Calculated properties

crystal  symmetry  theory  volume [Å³/atom]
AgLi2AsTe4  I-42m  PET-OMat-S (machine-learned potential)  31.0
CoPd3Se6  R-3  OFR2  19.1
Ga2Al3PSb4  C2  MACE-MPA-0 (machine-learned potential)  27.8
RbCrSe2  R3m  PET-OMat-S (machine-learned potential)  25.3